Computed values

YRh2Ga2 [P4/nmm], (100) surface, 4.2 Å film; r2SCAN (remark: doubtful); density of states within about 0.2 eV of the Fermi energy 0.576 states/eV per atom
IrV<sub>2</sub>WO<sub>8</sub> [Imm2, no. 44], (010)-oriented surface, 9.9 Å slab; EV93; density of states within about 0.2 eV of the Fermi energy 0.330 states/eV per atom; DOS spin polarization near E<sub>F</sub> 99.57 %; largest atomic spin magnetic moment 1.288 μB
Y<sub>3</sub>PS<sub>2</sub> [P-3m1, no. 164]; MS-PBEl; density of states within about 0.2 eV of the Fermi energy 0.356 states/eV per atom
ZnAgYLa [P4mm, no. 99], (110)-oriented surface, 10.2 Å slab; r2SCAN; density of states within about 0.2 eV of the Fermi energy 0.914 states/eV per atom
In2AuCoSb2, (11-20) film, about 9 Å thick (on the ordered crystal's own axes); PBEsol; density of states within about 0.2 eV of the Fermi energy 0.584 states/eV per atom
Cu<sub>2</sub>Co<sub>3</sub> [R-3m, no. 166], (10-11)-oriented surface, 4.3 Å slab; r²SCAN+rVV10; density of states within about 0.2 eV of the Fermi energy 0.669 states/eV per atom; DOS spin polarization near E<sub>F</sub> -58.33 %; largest atomic spin magnetic moment 2.043 μB
GaNb<sub>4</sub>C<sub>2</sub>P [P-6m2, no. 187], (11-20)-oriented surface, 8.0 Å slab; r2SCAN; density of states within about 0.2 eV of the Fermi energy 0.597 states/eV per atom
ScAuAg, (110) film, about 7 Å thick, with Cd for the outermost Ag; r2SCAN; density of states within about 0.2 eV of the Fermi energy 0.478 states/eV per atom